{"compound": "trigonal ordered Cd0.5Mg0.5S0.5Se0.5", "space_group": "P3m1", "method": "DFT (PBE)", "density [g/cm³]": 3.897, "mean distance to the nearest neighbour [Å]": 2.555, "lattice constant a [Å]": 4.212, "lattice constant c [Å]": 6.871, "mean distance from the Mg site to its 4 nearest neighbours [Å]": 2.542}